At the PET-OMat-S (machine-learned potential) level, Ni4Sn5Ge3 (P-43m) (+1.6% uniaxial strain along [001]) shows a strain energy of 1.327 meV atom⁻¹ and a longitudinal stress in uniaxial tension (+) or compression (−) of 1.399 GPa.
According to optB88-vdW, Ag5Sr (#191) (biaxially strained by +3% in the (11-20) plane) (remark: doubtful) has a strain energy of 11.50 meV atom⁻¹.
According to r2SCAN meta-GGA, FrLiHgS2 (I-4m2) (+0.75% shear strain between [110] and [001]) has a strain energy of 0.062 meV atom⁻¹ and a shear stress τ of 0.106 GPa.
At the PET-OMat-S+D3(BJ) (machine-learned potential) level, LiO (#12) (uniaxial strain ε = -2.4% along [010]) shows a strain energy of 1.688 meV atom⁻¹ and a longitudinal stress in uniaxial tension (+) or compression (−) of -2.306 GPa.